r²SCAN+rVV10 gives a surface Hf atom (bonded to 6 O, and to Cl of the adsorbate; 2.0 Å below the adsorbate-free surface's top heavy atom) beside intact adsorbed SiMe3Cl on hydroxylated (-111) surface of monoclinic HfO2 (2.3 terminal OH/nm², 2.3 bridging OH/nm², 2.3 H2O/nm²) (surface coverage 0.76 nm⁻²) a shortest bond length Hf-O of 2.01 Å, a longest bond length Hf-O of 2.19 Å and a bond length Hf-Cl (to the adsorbate) of 3.06 Å.